Simulation summary

[HSE06] 4H-SiC [P6₃mc, hexagonal], (Cᵢ–Hᵢ) defect complex, 4H polytype, charge 0, spin 1/2, about Cs symmetry, nucleus: Si with 4 C at 1.78 to 1.90 Å, 1.78 Å from the atom with the most spin (remark: the isotropic part lacks core polarization): isotropic ²⁹Si hyperfine coupling a = 30.4 MHz, axial ²⁹Si hyperfine coupling b (A∥ = a + 2b) = -1.59 MHz
[DD-PBE0 on HSE06 geometries] diamond cubic Si [Fd3̄m, cubic], (Ge_Si–Hᵢ) defect complex, charge 0, spin 1/2, about C3v symmetry, nucleus: Si with 1 H at 1.58 Å and 3 Si at 2.32 Å, 3.29 Å from the atom with the most spin (remark: this charge is never the stable one; probably depends on the cell's size; the isotropic part lacks core polarization): isotropic ²⁹Si hyperfine coupling a = -72.0 MHz, axial ²⁹Si hyperfine coupling b (A∥ = a + 2b) = -16.8 MHz
[PBEsol on HSE06 geometries] β-Si₃N₄, Nᵢ, charge 0, spin 1/2, about Cs symmetry, nucleus: Si with 4 N at 1.70 to 1.71 Å, 2.81 Å from the atom with the most spin (remark: the isotropic part lacks core polarization): isotropic ²⁹Si hyperfine coupling a = 14.6 MHz, axial ²⁹Si hyperfine coupling b (A∥ = a + 2b) = 0.40 MHz
[HSE06] Si2N2O [Cmc21], C on N's site next to interstitial H, charge -1, spin 1/2, about C1 symmetry, nucleus: Si with 1 O at 1.64 Å, 3 N at 1.74 to 1.84 Å and 1 H at 1.80 Å, 1.8 Å from the atom with the most spin (remark: this charge is never the stable one; the isotropic part lacks core polarization): isotropic ²⁹Si hyperfine coupling a = -66.7 MHz, axial ²⁹Si hyperfine coupling b (A∥ = a + 2b) = -13.2 MHz
[HSE06] zinc-blende SiGe [F-43m], vacancy of Si, an ordered alloy, charge -3, spin 1/2, about C2v symmetry, nucleus: Si with 4 Ge at 2.41 to 2.47 Å, 2.47 Å from the atom with the most spin, mean of 2 alike (remark: the isotropic part lacks core polarization): isotropic ²⁹Si hyperfine coupling a = -56.0 MHz, axial ²⁹Si hyperfine coupling b (A∥ = a + 2b) = -7.18 MHz
[HSE06] low quartz (SiO₂), Ge_Si, charge -1, spin 1/2, about C1 symmetry, nucleus: Si with 4 O at 1.60 to 1.64 Å, 2.97 Å from the atom with the most spin (remark: a lower, rearranged state exists; the isotropic part lacks core polarization): isotropic ²⁹Si hyperfine coupling a = 10.8 MHz, axial ²⁹Si hyperfine coupling b (A∥ = a + 2b) = -0.54 MHz